First-principles data

Task: estimate the rev-vdW-DF2 result for the band of the antisymmetric N-H stretch of NH2 bonded to Si (one mode per cell) at the reacting site after the step N-HfCl(NH2)2* + NH3 → N-Hf(NH2)3* + HCl (earlier: HfCl4 binds at N-H and loses Cl as HCl, then NH3 replaces the grafted group's Cl with NH2, releasing HCl (twice)) on β-Si3N4(0001) with 6.0 NH2 and 6.0 NH per nm² (1.5 nm² cell) (remark: not checked against measurements; the product may have lower forms).
Answer: out-of-plane IR intensity per cell 0.4 km/mol

Task: estimate the r²SCAN+rVV10 result for the band of the antisymmetric C-H stretch of CH3 bonded to Si (4 modes per cell) at the reacting site after the step O-H* + SiMe3(OEt) → O-SiMe2(OEt)* + CH4 on OH-terminated amorphous SiO2 (4.1 OH nm⁻²) (1.5 nm² cell) (remark: not checked against measurements; one small patch, and a learned potential made the glass; the product may have lower forms).
Answer: out-of-plane IR intensity per cell 3.3 km/mol

Q: What does rev-vdW-DF2 give for the band of the O-H stretch of OH bonded to two Al (one mode per cell) at the reacting site after the step O-SiMe3* + TiCl4 → O-TiCl3* + SiMe3Cl (earlier: SiMe3(NMe2) binds at O-H and loses NMe2 as HNMe2) on hydroxylated α-Al2O3(0001), with 15.3 bridging OH per nm² (1.4 nm² cell) (remark: not checked against measurements; the product may have lower forms)?
A: The out-of-plane IR intensity per cell is 13 km/mol.

Task: estimate the r²SCAN+rVV10 result for the band of the W-F stretch of F bonded to Ru and W (mixed with the skeletal bend at W bonded to five F and three Ru; the lower in wavenumber of 2 such; one mode per cell) at the reacting site after the step WF6 → WF5* + F* on bare Ru(0001) (1.0 nm² cell) (remark: not checked against measurements; the product may have lower forms).
Answer: out-of-plane IR intensity per cell 0.1 km/mol

Q: What does GGA-PBEsol give for the band of the C-C stretch of CH3 bonded to C (mixed with the N-C stretch of CH2 bonded to C and N; Si-N stretch of N bonded to two C and Si; the lower in wavenumber of 2 such; one mode per cell) at the reacting site after the step Si-H* + Hf(NEtMe)4 → Si-NEtMe* + HfH(NEtMe)3 on Si(100)-(2×1), with one H on each dimer atom (1.2 nm² cell) (remark: not checked against measurements; the product may have lower forms)?
A: The out-of-plane IR intensity per cell is 12 km/mol.

Q: What does rev-vdW-DF2 give for the band of the skeletal bend at Ti bonded to three N and three O (mixed with the motion of the slab's own bonds; 5 modes per cell) on TiN(111), with a full layer of O in the places of the next N (0.9 nm² cell) (remark: not checked against measurements; an idealized termination; less sure, as it couples to atoms that were held)?
A: The out-of-plane IR intensity per cell is 0.0 km/mol.

Q: What does r²SCAN+rVV10 give for the band of the bend of OH bonded to two Hf (the higher in wavenumber of 2 such; 2 modes per cell) at the reacting site before the step O-H* + ZrCl4 → O-ZrCl3* + HCl on OH-covered monoclinic HfO2(-111) (2.3 terminal OH nm⁻², 2.3 bridging OH nm⁻²) (1.3 nm² cell) (remark: not checked against measurements)?
A: The out-of-plane IR intensity per cell is 2.2 km/mol.

Task: estimate the r²SCAN+rVV10 result for the band of the bend of IrH bonded to 9 Ir (the higher in wavenumber of 2 such; one mode per cell) at the reacting site before the step C5H5* + H* → CpH (earlier: CpH dissociates at a bond to H) on bare Ir(111) (1.0 nm² cell) (remark: not checked against measurements).
Answer: out-of-plane IR intensity per cell 0.1 km/mol